Calculated properties

At the DFT-r2SCAN level, the (100) surface of tetragonal AgO<sub>4</sub>I (I-42m, tetragonal) (5.2 Å thick) shows an ionization potential (IP) of 7.10 eV.
At the DFT-r2SCAN level, the (010) surface of monoclinic PtNiGeSi (P2<sub>1</sub>/m, monoclinic) (5.3 Å thick) (remark: doubtful: the cell's symmetry or starting geometry may have kept it from a lower structure) shows a density of states N(E) averaged over approximately E<sub>F</sub> ± 0.2 eV of 0.557 states/eV per atom.
At the PBE0@PBE level, the (110) surface of chalcopyrite silver gallium sulfide (I-42d, tetragonal) (6.1 Å thick) shows a computed band gap of 3.74 eV. In experiments on bulk AgGaS2 (I-42d), the band gap is 2.73 eV (direct).
At the PBE+D3(BJ) level, a neutral H interstitial in Cu3PS4 (Pmn21) (32-atom cell, from the pure elements) (remark: doubtful: it includes the strain energy of another functional's geometry) shows a formation enthalpy of 1.31 eV.
At the DFT-PBEsol level, the (001) surface of rock-salt lithium chloride (Fm-3m, cubic) (12.7 Å thick) shows a computed lowest direct band-gap energy E<sub>dir</sub> of 5.940 eV. Measurements on bulk LiCl (Fm-3m) find a band gap of 9.33 eV.
According to DFT-r2SCAN, orthorhombic ordered Zr<sub>0.5</sub>Ti<sub>0.5</sub>Si<sub>2</sub> (Amm2, orthorhombic) has a lattice parameter a of 3.614 Å, a b-axis lattice constant of 3.604 Å and a cell length c of 14.26 Å.
According to DFT-PBE, the (100) surface of TaWMo (Fmm2) (7.9 Å film) (remark: doubtful: it includes the strain energy of another functional's geometry) has a specific surface energy of 3.49 J/m^2.
According to r2SCAN+rVV10, Cu6GaSn (P-6m2) has a density of states N(E) averaged over approximately E<sub>F</sub> ± 0.4 eV of 0.271 states/eV per atom.
At the r2SCAN+D4 level, corundum-type indium oxide (R-3c, rhombohedral) (remark: doubtful: it includes the strain energy of another functional's geometry) shows a ΔH<sub>f</sub> of -1.91 eV/atom. Measurements on it find a formation enthalpy of -925.92 kJ/mol, or -1.9193 eV/atom (α, 298 K).
According to DFT (LDA), the (100) surface of tetragonal CoNiSi<sub>4</sub> (P4/nmm, tetragonal) (3.8 Å thick) has a work function Φ of 4.83 eV.
According to PET-OMAD-S (machine-learned potential), defect chalcopyrite zinc indium telluride has a volume of 32.7 Å³ per atom.
According to PET-OMAD-S+D3(BJ) (machine-learned potential), monoclinic Bi<sub>2</sub>SbAsSe<sub>3</sub>Te<sub>3</sub> (Pm, monoclinic) has a B<sub>0</sub> of 50 GPa.
At the DFT-PBEsol level, a neutral Br vacancy in vacancy-ordered double perovskite Cs2PtBr6 (Fm-3m) (36-atom cell, from the pure elements) shows a formation enthalpy of 1.52 eV.
At the B3LYP level, MgCd2O3 (P-3m1) shows a computed max. energy gap near E<sub>F</sub> of 2.344 eV and a computed energy gap between occupied and unoccupied states of 2.344 eV.
At the DFT-PBE level, the (101) surface of tetragonal RhPt (P4/mmm, tetragonal) (6.8 Å thick) shows a work function Φ of 5.38 eV.
At the DFT-PBEsol level, Ti4NbRu5 (P4/m) shows a B<sub>0</sub> of 239 GPa.
According to DFT-PBE, the (11-20) surface of In2Ga2AlAs5 (R3m) (8.4 Å film) has an ionization potential (IP) of 5.03 eV.
According to DFT-r2SCAN, the (100) surface of YNi2Si2 (I4/mmm) (3.9 Å film) has a specific surface energy of 1.88 J/m^2.
At the SevenNet-0 (machine-learned potential) level, neutral H<sub>i</sub> in orthorhombic CuHfTiSb<sub>3</sub> (Pmm2, orthorhombic) (supercell size: 24 atoms, reference: pure elements) shows a formation enthalpy of -0.42 eV.
At the SCAN level, Ta substituting for Os in pyrite-type OsS2 (Pa-3) (25% Ta) (remark: doubtful) shows a net spin magnetisation per cell of 0.000 μ_B and a largest single-site spin moment (m<sub>max</sub>) of 0.000 μ_B.
According to DFT-r2SCAN, the (110) surface of tetragonal CoCuAl (I4mm, tetragonal) (6.0 Å thick) (remark: doubtful: it includes the strain energy of another functional's geometry) has a specific surface energy of 1.73 J/m^2.
At the DFT-PBEsol level, the (110) surface of CuAu-type LiBi (14.1 Å thick) shows a mean nearest-neighbour distance of 3.075 Å, a slab thickness between the outermost nuclei of 11.60 Å and a min. internuclear distance of 3.034 Å.
At the r2SCAN+D3(BJ)-ATM level, S<sub>N</sub> (site 2 of 4) in trigonal ordered Mo<sub>0.5</sub>W<sub>0.5</sub>N (P3m1, trigonal) (sublattice concentration 1/16) shows an energy of substitution of 2.12 eV.
At the HSE06@PBE level, a nanosheet of rhombohedral ordered In<sub>0.5</sub>Ga<sub>0.5</sub>Se (R3m, rhombohedral) (1-layer slab) shows a computed band gap of 2.35 eV.
At the DFT-PBE level, orthorhombic CdInAlO<sub>4</sub> (Imma, orthorhombic) shows a volume of 12.6 Å³ per atom.
At the HSE06@PBE level, a neutral Se vacancy (site 1 of 2) in In4TeSe2S (P3m1) (32-atom cell) shows a computed max. energy gap near E<sub>F</sub> of 0.704 eV and a computed energy gap between occupied and unoccupied states of 0.704 eV.
According to DFT-PBE, the (11-20) surface of TaNbN (P3m1) (7.7 Å film) has a work function Φ of 3.63 eV.
According to MACE-MPA-0 (machine-learned potential), the (100) surface of orthorhombic ordered Hf<sub>0.5</sub>Zr<sub>0.5</sub>O<sub>2</sub> (Cmmm, orthorhombic) (6.9 Å thick) has a specific surface energy of 0.66 J/m^2.
According to DFT-PBEsol, the (10-10) surface of wurtzite zinc oxide (P6<sub>3</sub>mc, hexagonal) (5.7 Å thick) (remark: doubtful: it includes the strain energy of another functional's geometry) has a specific surface energy of 1.10 J/m^2.
According to DFT-PBEsol, the (10-10) surface of PtAu (R-3m) (6.6 Å film) (remark: doubtful: it includes the strain energy of another functional's geometry) has a specific surface energy of 1.62 J/m^2.
According to vdW-DF, VSe2 (P-3m1) has a magnetic moment of 0.19 μ_B/atom.
At the DFT (LDA) level, neutral V<sub>Ge</sub> in orthorhombic hafnium germanate (Cmmm, orthorhombic) (cell size N<sub>atoms</sub> = 24) (remark: doubtful: the moment doesn't fit the electron count, so bands are partly filled on this k-mesh) shows a net spin magnetisation per cell of 3.3 μ_B and a largest single-site spin moment (m<sub>max</sub>) of 0.722 μ_B.